Compound, Symmetry, Case, Functional, "Average C–Al bond length (3 bonds of the defect C, 80-site supercell, single k-point) [angstrom]", "Shortest F–Al bond length at the defect (80-site supercell, single k-point) [angstrom]"
α-Al2O3, R-3c, "C on O's site next to F on O's site, charge -3, C1 symmetry", PBEsol at r2SCAN's lattice, 1.907, 1.801